- ordered W0.5Mo0.5N in P63/mmc, point defect V_Mo[0], 32 atoms per supercell, pure elements as reference: PBE (remark: doubtful: it includes the strain energy of another functional's geometry) ΔEf -0.82 eV